DFT results

When CaLaPd2Pt6B2 [P6/mmm] is calculated with DFT (r2SCAN), the Ca 3d projected DOS at the Fermi level (states/eV per Ca atom) is 0.17, the La 5d projected DOS at the Fermi level (states/eV per La atom) is 0.27, the La 4f projected DOS at the Fermi level (states/eV per La atom) is 0.029, the Pd 4d projected DOS at the Fermi level (states/eV per Pd atom) is 0.32, the Pt 5d projected DOS at the Fermi level (states/eV per Pt atom) is 0.21 and the B 2p projected DOS at the Fermi level (states/eV per B atom) is 0.20.
We ran DFT (r2SCAN) on Chevrel-phase YMo₆S₈ and found that its Y 4d projected DOS at the Fermi level (states/eV per Y atom) is 0.14, its Mo 4d projected DOS at the Fermi level (states/eV per Mo atom) is 0.64 and its S 3p projected DOS at the Fermi level (states/eV per S atom) is 0.17.